Computed values

We ran ωB97M-V/SMD//B3LYP-D4 on the first transition state in the aqueous cleavage of the Ta-N bond of TaO(OH)2-NHTaO(OH)2 (a cluster model of the oxidised surface of a nitride of Ta) by HF (3 further explicit waters, etchant at 1 mol/L, a path on which the metal first binds the new group; at this point: Ta-F forms and H transfer) and found that its Wiberg bond index of the Ta–N bond to the leaving group is 0.86, its IAO charge on the central Ta atom is 1.93 e, its IAO charge on the leaving N is -1.04 e and its Wiberg bond order (WBO) of the forming tantalum–fluorine bond is 0.09.